Computed values

When TaNbGe [P3m1, No. 156] is calculated with PET-OMAD-S (machine-learned potential), the E_f is 0.05 eV/atom.
We ran PBE+D3(BJ) on SnSi5C6 [R3, No. 146] (-0.8% (0001) biaxial strain) and found that its directionally averaged hole effective mass (harmonic mean) is 0.651 mₑ.
We ran Stillinger-Weber (force field) on Zn8S7Se [P3m1, No. 156] and found that its V/N is 20.2 Å³ per atom.
We ran GGA-PBEsol on antifluorite potassium monoxide [Fm-3m, No. 225] and found that its lattice constant a is 6.347 Å, its ρ is 2.446 g/cm^3, its average nearest-neighbor distance ⟨d_NN⟩ is 2.749 Å, its min. O–1NN distance is 2.749 Å and its d_max from O to its first coordination shell is 2.749 Å. As measured, it has a = 6.436 Å (anti-fluorite, 298 K) and a density of 2.35 g/cm³ (cubic, 298 K).
When GaAl2Sb2As [Imm2, No. 44] (+1% (001) biaxial strain) is calculated with r2SCAN meta-GGA, the energy relative to the unstrained structure is 1.578 meV atom⁻¹ and the average in-plane stress (tensile positive) is 0.937 GPa.
We ran GGA-PBE on Sr2PdO3 [Immm, No. 71] (-0.75% (100) biaxial strain) and found that its energy relative to the unstrained structure is 1.646 meV atom⁻¹ and its average in-plane stress (tensile positive) is -2.137 GPa.
When GeSiO4 [P321, No. 150] (pressure: 6 GPa) is calculated with r2SCAN meta-GGA, the directionally averaged hole effective mass (harmonic mean) is 1.914 mₑ.
When PtGeO2 [P4mm, No. 99] is calculated with r2SCAN meta-GGA, the calculated band gap is 0.94 eV.